DFT results

* Co substituting for Ti at the coherent interface of C54 TiSi2(001) with O-terminated α-quartz SiO2(0001), substituting on the most open Ti site, one solute atom per 0.59 nm², matched at 1:1 surface cells, rotated by 0.1°, SiO2 strained by -2.9% and -3.4%, with a the shortest axis and c the longest: r²SCAN (remark: not checked against measurements; an idealized interface, with no sites tried inside the SiO2) E_seg relative to a substitutional site in bulk TiSi₂ (negative if bound) -0.92 eV
* Si-site Mn at the (131) twin boundary in the C54 phase of TiSi₂, substituting for Si 3.2 Å from the boundary plane, one solute atom per 0.73 nm², with a the shortest axis and c the longest: r²SCAN (remark: not checked against measurements) E_seg relative to a substitutional site in bulk TiSi₂ (negative if bound) -0.35 eV